compound  symmetry  system  functional  remark  result
HgMg2S2Te  P3m1  -0.5% uniaxial strain along [0001]  DFT-LDA  -  total energy per atom referenced to zero strain 0.104 meV per atom; uniaxial stress (+ tensile, − compressive) -0.262 GPa
potassium lanthanum tin oxide KLaSn2O6  P4/mmm  uniaxial ε_[100] = +2.4%, ε_⊥ = 0  HSE06@PBE  -  theoretical bandgap 2.9 eV
zinc lanthanum carbide ZnLa2C2  I4/mmm  -  r2SCAN meta-GGA  -  D(E) averaged from about 0.2 eV below to about 0.2 eV above E_F 0.282 states/eV per atom
Mg2SiS4  P-3m1  +2% uniaxial strain along [11-20], other dimensions held  SCAN+rVV10  -  electron effective mass 0.33 m_0
intermetallic Cu2Ag  C2/m  -  optB86b-vdW  -  D(E) averaged from about 0.2 eV below to about 0.2 eV above E_F 0.293 states/eV per atom
intermetallic AgAuIn4  Amm2  -  HSE06 hybrid DFT  doubtful: it includes the strain energy of another functional's geometry  ΔH_f -0.1 eV per atom
MgCdZnHgTe4  Pmm2  +1% uniaxial strain along [010]  DFT (PBEsol)  -  m_h* (harmonic average over directions) 0.166 m_0; total energy per atom referenced to zero strain 0.395 meV per atom; uniaxial stress (+ tensile, − compressive) 0.430 GPa
ruthenium palladium cobalt silicide RuPd3Co2Si3  Amm2  -  PBEsol+SOC  -  D(E) averaged from about 0.2 eV below to about 0.2 eV above E_F 0.844 states/eV per atom; maximum site-projected spin moment 0.828 μ_B; max. abs. orbital moment on a single atom 0.051 μ_B